Simulation summary

compound, space group, system, functional, remark, result
NbP, "P-6m2, #187", "(11-20)-oriented surface, slab thickness = 4.9 Å", MS2, doubtful: it includes the strain energy of another functional's geometry, surface energy per unit area 2.44 J m⁻²
Si4Ge3C, "P-43m, #215", -, DFT (PBEsol), -, theoretical density 3.929 g/cm^3; average nearest-neighbour interatomic distance 2.148 angstrom; lattice constant a 5.249 angstrom; mean separation ⟨d⟩ between carbon and its 4 closest neighbors 2.013 angstrom; mean separation ⟨d⟩ between germanium and its 4 closest neighbors 2.372 angstrom
ordered Ge0.8Si0.2, "C2/m, #12", -, DFT (LDA), -, lattice constant a 13.09 angstrom; unit cell dimension b 3.950 angstrom; c 9.664 angstrom; theoretical density 4.868 g/cm^3; average nearest-neighbour interatomic distance 2.397 angstrom; angle β between the conventional lattice vectors a and c 119.5 °
CdHg3SeTe3, Cm, -, DFT (PBE), -, mean atomic volume 35.1 Å³/atom
CuAl3, P4/mmm, "neutral Al-on-Cu antisite, 32-atom cell", optB86b-vdW, doubtful, density of electronic states g(E) within roughly 0.4 eV on either side of the Fermi level 0.347 states/eV per atom
AlInO3, "R3, #146", -, DFT (r2SCAN), -, mean atomic volume 10.8 Å³/atom
fluorite-type PtAl2, Fm-3m, "Ga substituting for Al, 1 in 16", DFT (PBE), doubtful: it includes the strain energy of another functional's geometry, ΔE_sub 0.47 eV
AlZnV2, "P4/mmm, #123", -, DFT (PBEsol), -, lattice constant a 2.591 angstrom; c 8.056 angstrom; theoretical density 5.963 g/cm^3; average nearest-neighbour interatomic distance 2.591 angstrom; shortest interatomic distance 2.591 angstrom
ZrHf2C3, "P-3m1, #164", -, PET-OMat-S (machine-learned potential), -, mean atomic volume 12.7 Å³/atom
ordered Hf0.75Ti0.25N, "Pmm2, #25", "neutral N monovacancy (next to 5 Hf and 1 Ti), supercell size: 32 atoms, reference: pure elements", DFT (PBE), -, defect formation energy 3.30 eV
NbSSe, "P3m1, #156", -, DFT (LDA), -, density of electronic states g(E) within roughly 0.2 eV on either side of the Fermi level 0.576 states/eV per atom; mean Fermi speed 4.715 10⁵ m/s
TiSiO4, I-4, "Ag substituting for Si, 1 in 4", DFT (r2SCAN), -, total spin moment per cell 1 μB; maximum site-projected spin moment 0.166 μB